Calculations on SrCuCr2O8 (space group #2) with r²SCAN+U yield a magnitude of CQ(Cu) of 106 MHz, a highest pure quadrupole resonance frequency of copper of 53.1 MHz, an EFG tensor eigenvalue Vzz for Cr of 2.76 ×10²¹ V/m², a Cr quadrupolar asymmetry parameter ηQ of 0.76, a magnitude of CQ(Cr) of 10.0 MHz and a highest pure quadrupole resonance frequency of chromium of 5.47 MHz.